Calculated properties

crystal & symmetry & system & method & remark & result \\
\hline
gaseous Fe(CO)3(PF3) & - & name: tricarbonyl(trifluorophosphine)iron & binary-encounter-Bethe (BEB) theory on G0W0 levels//ωB97X-D3(BJ) & not checked against measurements; a ground state's spin is unsure & total ionization cross section at an incident electron energy of 70 eV 17.9 Å²; total ionization cross section at an incident electron energy of 100 eV 18.8 Å²; total ionization cross section at an incident electron energy of 200 eV 16.9 Å²; total ionization cross section at an incident electron energy of 500 eV 11.0 Å²; total ionization cross section at an incident electron energy of 1000 eV 6.98 Å² \\
IrSi & Pnma & Ti on Ir's site, rich limits set by the pure elements or spontaneous vacancies, ignoring other compounds & RPBE on r²SCAN geometries & not checked against measurements & solution energy of Ti under Ir-rich conditions, relative to bulk Ti -0.03 eV; solution energy of Ti under Si-rich conditions, relative to bulk Ti -1.36 eV \\
inward diffusion of N at the Mo(111) surface & - & the most weakly bound atom of an adsorbed layer of 9.7 N atoms/nm² (5 per cell), with the others left on the surface, from its most stable site on the surface to that up to 2.15 Å deep & BEEF-vdW + harmonic transition-state theory on rescaled rev-vdW-DF2 geometries and vibrations & not checked against measurements; the layer reconstructs the surface, and other reconstructions may be lower; a whole plane shifted sideways, so it may depend on the slab's size; rough, as the saddle is mainly a motion of other atoms; the saddle leads to a state with another adatom moved & log₁₀(k/s⁻¹) at 200 °C -10.1; log₁₀(k/s⁻¹) at 300 °C -6.0; log₁₀(k/s⁻¹) at 400 °C -3.2 \\
α-Al2O3(1-102) after hydroxylation, with 4.1 OH/nm² in terminal and 4.1 OH/nm² in bridging positions & - & C atom (bonded to 2 H, O and C) of intact adsorbed EtOH, at a coverage of 0.82/nm² & r²SCAN on r²SCAN+rVV10 geometries & - & ground-state Bader charge of C 0.43 e; final-state partial charge on C from Bader analysis, including the charge of the core hole -0.63 e; ΔN_Bader of the adsorbate (core-hole state minus ground state, overestimates charge transfer) 0.13 \\
α-quartz SiO2 & P3221 & C on Si's site next to interstitial F, net spin 1 μB at charge -2 and 0 μB at charge -3 & HSE06 hybrid DFT & it has rearranged away from the named sites; the pair isn't bound at some charges; an unsure charge correction; one vibration describes it poorly; such values missed their lab check & Huang–Rhys factor S for relaxation in charge state -2 from the geometry of charge state -3 80; effective phonon energy ħΩ in charge state -2, along the -2/-3 configuration coordinate 39 meV; effective phonon energy ħΩ in charge state -3, along the -2/-3 configuration coordinate 42 meV \\
a single Sb adatom on Re(0001) & - & - & RPBE & not checked against measurements & E_b of the adatom relative to the free atom (negative = bound) -3.528 eV \\
gas-phase ligand-exchange TS for PtHCl(CO)2 + SiH4 → PtH2(CO)2 + SiH3Cl & - & singlet pathway, elementary step 2 of 2 & ωB97X-D3(BJ) & - & separation of the silicon and chlorine atoms between which the reaction forms a bond 2.26 angstrom; Mayer bond order of the Si–Cl bond formed in the reaction 0.78 \\
the reaction SiH3N(CH3)2* → N(CH3)2* + SiH3* on Si-terminated TaSi2(10-12) precovered with 7.9 CH3O per nm² & - & 1.53 nm² cell & harmonic transition-state theory on RPBE//rev-vdW-DF2 & the surface itself rearranges; the layer rearranges into a lower form than its reference; an adsorbed state may be short-lived; it may split as it lands; the layer has a lower arrangement that the search missed; counts from the reactant's rearranged layer; the top may be too high, as its layer is in a higher form than the reactant's; the search may have missed a lower arrangement of the layer; may include a further rebuilding of the surface; only an estimate, as no saddle converged; may be too fast, as any rise to the separated fragments isn't counted; the reactant is unbound in this method, so this means little & log10 of the forward rate constant in s⁻¹ at 200 °C -21.7; log10 of the forward rate constant in s⁻¹ at 300 °C -16.3; log10 of the forward rate constant in s⁻¹ at 400 °C -12.5 \\
a-HfO2 with OH coverage of 6.7 nm⁻² & - & C atom (in C4H10O3P; bonded to 2 H, C and P) of reacted BuPO3H2 (split into C4H10O3P (on Hf) and H (on O)), at a coverage of 0.42/nm² & r²SCAN ΔSCF on r²SCAN+rVV10 geometries & not checked against measurements; one small patch, and a learned potential made the glass; other products may be lower & core-level C 1s binding-energy shift (relative to C bonded to 2 H, C and P in gaseous BuPO3H2) -1.38 eV; initial-state part of the C 1s shift (relative to C bonded to 2 H, C and P in gaseous BuPO3H2) -0.39 eV; final-state (screening) part of the C 1s shift (relative to C bonded to 2 H, C and P in gaseous BuPO3H2) -0.99 eV \\
Mo interstitial in a-Ta3N5 & - & charge state +2, ground-state site in each structural model, averaged over models & r2SCAN meta-GGA & this method missed its lab check; a learned potential made the glass & NN distance around Mo 2.03 angstrom \\
beta-Si3N4 (0001) surface bearing 6.0 NH2 and 6.0 NH per nm² & - & etch step (*N)2(*NH)Si(NH2) + HF(g) + HF(g) → (*N)(*NH)SiF(NH2) + *NH + HF(g) (HF breaking the Si-N back bond (to *N), with a second HF as the proton's relay), lateral cell area of 1.50 nm² & transition-state theory on rev-vdW-DF2//r²SCAN+rVV10 & r2SCAN+rVV10 missed its lab check on barriers; a higher saddle may lie on the way; the products lie above the transition state; the saddle covers only a later part of the step & base-10 logarithm of the forward rate constant in s⁻¹ at 25 °C, with the adsorbed state as the initial state -21.6; base-10 logarithm of the forward rate constant in s⁻¹ at 250 °C, with the adsorbed state as the initial state -7.0; base-10 logarithm of the forward rate constant in s⁻¹ at 600 °C, with the adsorbed state as the initial state 0.9 \\
diamond cubic silicon & - & S on a lattice site paired with Sb on a lattice site (SSi–SbSi), charge 0, spin 1/2, about C3v symmetry, nucleus: Si with 4 Si at 2.34 to 2.36 Å, 5.83 Å from the atom with the most spin, mean of 3 alike & PBEsol on HSE06 geometries & the cell is far too small for this state; the isotropic part lacks core polarization & ²⁹Si isotropic hyperfine coupling constant -20.8 MHz; axial spin-dipolar term b of the ²⁹Si A-tensor (A∥ = a_iso + 2b) -0.41 MHz \\
reaction between surface-bound Ta(CH3O)2(NH2) and one hydrogen adatom to give Ta(CH3O)(NH2) and CH3OH, both adsorbed, on the N-terminated (10-11) face of epsilon-phase TaN & - & - & rev-vdW-DF2 & this method puts whole depositions too far uphill & ΔE of reaction with adsorbates at infinite separation 1.43 eV \\
interstitial O near the interface of Al2O3 on Si(001) & - & 0.6 Å into the Si from interface 2, the lower (001) face of Si against Al2O3, bonded to 2 Si at charge 0, bonded to 2 Al at charge -2 & TASK & one site in one model; one charge is only metastable; not converged with the cell's size; its depth differs with its charge; the same calculation in HSE06 missed its lab check & E_t − E_v (0/-1), Si 1.74 eV; E_t − E_v (0/-2), Si 1.04 eV \\
luzonite Ga3AlAs4 & P-43m & interstitial Li, an ordered alloy & DD-RSH-CAM & - & nearest-neighbour Li–As distance, charge state +1 2.48 angstrom \\
clean NiSi(010) (Pnma setting, b the shortest axis) & - & C atom (bonded to 3 H and C; one of 3 alike) of intact adsorbed tBuOH, at a coverage of 0.89/nm² & PBEsol ΔSCF on r²SCAN+rVV10 geometries & not checked against measurements; the thin slab distorts; the surface is metastable, as it has a lower form; the hole is probably overscreened in this small cell & core-level C 1s binding-energy shift (relative to C bonded to 3 H and C in gaseous tBuOH, after adding the adsorbate-free surface's work function) -0.45 eV \\
the reaction RuF5* → RuF4* + F* on Ru/Si-terminated CsCl-type RuSi(110) precovered with 6.2 Cl per nm² & - & 0.97 nm² cell & harmonic transition-state theory on rev-vdW-DF2 & this method missed its lab check on clean surfaces' barriers; the surface itself rearranges; an adsorbed state may be short-lived; the saddle has no imaginary mode on a rigid slab; the search may have missed a lower arrangement of the layer; may be too fast, as any rise to the separated fragments isn't counted & log10 of the forward rate constant in s⁻¹ at 200 °C 12.2; log10 of the forward rate constant in s⁻¹ at 300 °C 12.3; log10 of the forward rate constant in s⁻¹ at 400 °C 12.3 \\
α-Ga2O3 (R-3c) doped with Cl on 1.04% of the O sites (6.5×10²⁰ cm⁻³) & - & neutral dopants in a periodic supercell, undoped r2SCAN lattice parameters, without SOC & LAK on r²SCAN geometries & the same calculation in HSE06 missed its lab check & optical effective mass along the c axis (undoped host, rigid bands, same electron concentration) 0.389 m₀; optical effective mass normal to c of the undoped host at the same electron density in the rigid-band approximation 0.371 m₀ \\
gas-phase reaction Al(CH3CH(CH2)CH3)2(Me-amd) → Al(CH3CH(CH2)CH3)(Me-amd)(CH3) + CH3CHCH2 & - & Me-amd: N,N'-dimethylacetamidinate & PBE0-D3(BJ) & the same calculation in ωB97M-V missed its lab check on main-group barriers & activation entropy at 298 K and 1 bar (one step) -2 J/(mol K) \\
amorphous Ga-Zn-O with Ga:Zn = 5:1 & - & Ga atom (bonded to 5 O; 2.18 Å from the defect) at an O vacancy holding one H (charge +1; as H on metal; the missing O was bonded to 2 Ga and 1 Zn; nearest metals Ga at 1.8 Å, Ga at 2.2 Å, Zn at 2.4 Å, Ga at 2.9 Å and Ga at 3.1 Å) & r2SCAN meta-GGA & not checked against measurements; a learned potential made the glass; without the cell's charged background, about 0.2 eV higher per unit of positive charge; with the core hole its sign may differ & initial-state Ga 1s core-level binding energy shift relative to the Ga average in the defect-free film 0.33 eV; initial-state Ga 1s core-level binding energy shift relative to the same atom in the defect-free structure 0.34 eV \\
zinc and hafnium co-doped zinc blende Al0.67Sc0.33N, 2.08 at.% Zn and 2.08 at.% Hf on the cation sublattice & - & fully relaxed, single Al30Sc16HfZnN48 SQS & DFT-LDA & not checked against measurements & relative energy (wurtzite phase = 0) 113.2 meV per formula unit \\
gas-phase dissociative ionization e⁻ + BH(NMe2) → BH + NMe2⁺ (rearranged) + 2 e⁻ & - & - & CCSD(T)//ωB97X-D3(BJ) & not checked against measurements & thermodynamic threshold energy at 0 K 10.28 eV \\
c-boron nitride & - & Cr on the B site (CrB), charge 0, spin 3/2, about C2v symmetry, nucleus: B with 4 N at 1.49 to 1.58 Å, 2.64 Å from the atom with the most spin, mean of 2 alike & r²SCAN on HSE06 geometries & in a test radical the isotropic part was over 25% off the all-electron value & isotropic component of the boron-11 hyperfine interaction 2.59 MHz; axial part b of the boron-11 hyperfine tensor (where A∥ = a + 2b) 1.20 MHz \\
SiMe4 adsorbed on bare GaN(10-10) & - & adsorbed as the whole molecule, 1.01 per square nanometre & r²SCAN+rVV10 & - & sum of the net atomic Bader charges over the adsorbate 0.03 e; adsorption-induced change in vacuum level, ΔE_vac -0.72 eV \\
reaction Zr(N(CH3)2)4(g) + 3/2 [AlI3]2(g) + 5/2 H2(g) → ZrAl3(s) + 4 CH3NCH2(g) + 9 HI(g) & - & - & RPBE//rev-vdW-DF2 & this method missed its lab check, putting depositions too far uphill & E_elec(products) − E_elec(reactants) 12.72 eV; free energy of reaction, ΔG_r, at 200 °C and a partial pressure of 1 bar for each gas 6.33 eV; free energy of reaction, ΔG_r, at 300 °C and a partial pressure of 1 bar for each gas 5.20 eV; free energy of reaction, ΔG_r, at 400 °C and a partial pressure of 1 bar for each gas 4.08 eV \\
amorphous Ga-Zn-O with Ga:Zn = 1:5 & - & Zn atom (neighbours O at 1.94, 1.98 and 2.05 Å; H at 1.66 Å; nearest metal Zn at 2.84 Å; 1.66 Å from the defect) at an O vacancy holding two H (charge 0; as two H on metals; the missing O was bonded to 2 Ga and 1 Zn; nearest metals Ga at 1.8 Å, Zn at 2.0 Å, Ga at 2.8 Å, Zn at 3.2 Å and Zn at 3.3 Å) & r2SCAN meta-GGA & not checked against measurements; a learned potential made the glass; includes a lasting rearrangement of the glass; with the core hole its sign may differ & initial-state Zn 1s core-level binding energy shift relative to the Zn average in the defect-free film 0.50 eV; initial-state Zn 1s core-level binding energy shift relative to the same atom in the defect-free structure 0.37 eV \\
the reaction SiI2OC(CH3)(CHC(CH3)(O))* → acac* + SiI2* on Co/Si-terminated CoSi2(110) & - & acac: acetylacetonate & harmonic transition-state theory on rev-vdW-DF2 & this method missed its lab check on barriers; an adsorbate has partly split & base-10 logarithm of the per-site reverse rate constant in s⁻¹ at 300 °C and unit coverages 8.7 \\
bare Ge(111), with adatoms and rest atoms (2×2) & - & etch step CF3I(g) → CF3 (on 1 Ge) + I (on 1 Ge) (CF3I breaking its C-I bond), periodic slab with a lateral area of 1.66 nm² & r²SCAN+rVV10 & - & transition-state shift in the cell's outward dipole moment, referenced to the surface before the step -0.62 e Å; Hirshfeld (stockholder) charge of the reacting carbon atom in the activated complex 0.15 e; Hirshfeld (stockholder) charge of the reacting iodine atom in the activated complex -0.01 e; change in outward dipole moment per cell from the initial surface to the adsorbed products -0.35 e Å \\
centrosymmetric orthorhombic (Pbcn) Hf0.75Zr0.25O2 with Ga dopants on 12.5% of the metal sites and dopant-compensating vacancies on 3.12% of the O sites & - & fully relaxed, single Hf21Zr7Ga4O62 SQS & r²SCAN+rVV10 & not checked against measurements & ΔE relative to the polar Pca2_1 phase 62.9 meV per formula unit \\
GeH2(OH)-GeH3 + HF + H3O⁺ in water, Ge-Ge bond cleavage (cluster model of germanium) & - & extra explicit H2O: 3, etchant: 1 mol/L, preassociated, pathway: direct, no adduct & ωB97M-V/SMD//B3LYP-D4 & this method missed its lab check; the change with temperature is unreliable; ωB97M-V's barriers for Ge and SiGe are far above those from measured etch rates & free energy of activation ΔG_act (80 °C, max. rise from reactants or any prior minimum) 163.8 kJ/mol; common logarithm of the transition-state theory (TST) rate per bond per second with 1 molar pre-associated etchant at 80 °C -11.4 \\
orthorhombic antipolar HfO2 (space group No. 61, Pbca) containing barium on 6.25% of its cation sites and charge-balancing oxygen vacancies on 3.12% of its O sites & - & on a (111) polar-phase template at 0% epitaxial strain, in its own energetically favored orientation, one Hf30Ba2O62 quasirandom configuration & r2SCAN meta-GGA & not checked against measurements & pseudocubic lattice parameter, shortest axis 5.010 angstrom; pseudocubic lattice parameter b_pc, with a_pc ≤ b_pc ≤ c_pc 5.133 angstrom; longest edge of the pseudocubic cell 5.290 angstrom \\
wurtzite-structure AlN containing 16.7 at.% calcium and 16.7 at.% zirconium relative to total cations & - & (0001) film, +1% biaxial strain, Al32Ca8Zr8N48 SQS cell, homogeneous polarization switching via the h-BN-like structure & r²SCAN+rVV10 & not checked against measurements & barrier height for polarization switching 250.2 meV per formula unit; energy of the switched state relative to the initial state, with the dopant sites unchanged -17.2 meV per formula unit; P_s = ΔP/2 along the c axis 105.3 μC cm⁻² \\